Calculated properties

* TiNH [#216], shear strain of +4.5% between the [001] and [110] directions: HLE17 computed direct gap E<sub>g</sub>,dir 0.940 eV
* Be<sub>3</sub>CdSe<sub>2</sub>Te<sub>2</sub> [#160]: M06-SX computed direct gap E<sub>g</sub>,dir 2.644 eV
* MgCdZnS3 [P3m1], -3.6% biaxial strain in the (0001) plane, other dimensions held: HSEsol computed direct gap E<sub>g</sub>,dir 2.828 eV
* Ca4GeS5 [I4]: HISS+SOC computed direct gap E<sub>g</sub>,dir 3.696 eV, m<sub>h</sub>* (harmonic average over directions) 0.746 mₑ
* In<sub>3</sub>Al<sub>2</sub>N<sub>5</sub> [#44]: DFT-HSE06 computed direct gap E<sub>g</sub>,dir 1.797 eV [measured: Al0.40In0.60N (alloy, P63mc): optical gap = 2.3 eV (film, 298 K, apparent gap, high residual carrier concentration, optical transmittance)]
* ramsdellite TiO<sub>2</sub>, +2.4% (100) biaxial strain: DD-RSH-CAM computed direct gap E<sub>g</sub>,dir 5.274 eV [measured: unstrained TiO2 (anatase, I41/amd): smallest direct gap = 3.5 eV]
* orthorhombic SiS<sub>2</sub>, -1.5% uniaxial strain parallel to [010]: HSE06+D3(BJ) computed direct gap E<sub>g</sub>,dir 4.227 eV
* AlB<sub>2</sub>N<sub>3</sub> [#36], +2% (001) biaxial strain: DFT-HSE06 computed direct gap E<sub>g</sub>,dir 5.723 eV